First-principles data

HSE06+D3(BJ) predicts that a nanosheet of HfV$_{2}$SnS$_{8}$ in #6 (1 ML) (remark: doubtful: it includes the strain energy of another functional's geometry) has an E$_{f}$ of -1.00 eV/atom.
PBEsol gives Zn$_{3}$CdS$_{4}$ in #6 an E$_{f}$ of -0.75 eV/atom.
PBEsol predicts that Ti4WGe3 in I4/mcm has an E$_{f}$ of -0.65 eV/atom.
HSE06 gives Pt$_{8}$SeS$_{7}$ in #1 an E$_{f}$ of -0.57 eV/atom.
PBEsol predicts that YRu$_{2}$ in #194 has an E$_{f}$ of -0.28 eV/atom.
PBEsol gives TlNiGaF6 in P312 an E$_{f}$ of -2.13 eV/atom.
PET-OMAD-S (machine-learned potential) predicts that Be$_{2}$Cd$_{2}$SnPb$_{3}$As$_{8}$ in #5 has an E$_{f}$ of 0.02 eV/atom.
r2SCAN+D3(BJ) predicts that MgBe$_{7}$C$_{4}$ in #215 has an E$_{f}$ of -0.08 eV/atom.